DFT results

Boltzmann transport with scattering in proportion to the density of states (r2SCAN's bands fitted to HSE06's, with spin-orbit coupling) predicts that HfMoTe2Se2 (P-3m1) (temperature: 300, bands: hse06, doping: 20) has a thermoelectric power for 10²⁰ electrons/cm³ at 300 K assuming a relaxation time inversely proportional to the density of states of -107 uV/K and a Seebeck coefficient α at 300 K for 10²⁰ cm⁻³ hole doping with relaxation time τ ∝ 1/DOS of 78 uV/K.